Simulation summary

titanium monoxide (TiO), thin film exposing the (11-20) face, approx. thickness 8 Å, Sn instead of the outermost Ti
functional: rVV10
electronic density of states near the Fermi level (within about 0.2 eV): 0.501 states/eV per atom

HfO2 in P42/nmc, (100) surface, 5.3 Å film
functional: PBE+rVV10L
EA: 2.08 eV
expt.: HfO2 (phase not stated): electron affinity = 2.5 eV

antifluorite magnesium germanide in Fm-3m, neutral Ge vacancy, Mg-rich limit, 24-atom supercell
functional: PET-OMat-S (machine-learned potential)
formation energy: 1.42 eV

CoAgSb2 in P-3m1
functional: SevenNet-0 (machine-learned potential)
Hill-averaged shear modulus GH: 24.27 GPa
E_Hill: 67.09 GPa
C11: 138.6 GPa
C12: 90.65 GPa
C13: 69.13 GPa
C33: 125.6 GPa

graphite (carbon) in P63/mmc, two-dimensional crystal, 3L
functional: rev-vdW-DF2
mean NN distance: 1.425 Å
distance between the outermost atomic planes: 6.703 Å
mean layer spacing: 3.351 Å

ordered In0.5Ga0.5N in P-4m2, neutral In vacancy, 32-atom supercell, elemental reference states
functional: MACE-MPA-0 (machine-learned potential)
formation energy: 5.00 eV

Li2SrGeS4 in I-42m, Ga on the Ge site, +0.8% (001) epitaxial strain, dopant fraction 1/4
functional: GGA-PBEsol
calculated largest eigenvalue gap in the neighborhood of the Fermi level: 2.092 eV
calculated HOMO-LUMO gap: 0.000 eV
expt.: undoped Li2SrGeS4 (tetragonal, I-42m): band gap = 3.75 eV

lanthanum hexaboride (LaB6) in Pm-3m
functional: LDA
electronic density of states near the Fermi level (within about 0.2 eV): 0.131 states/eV per atom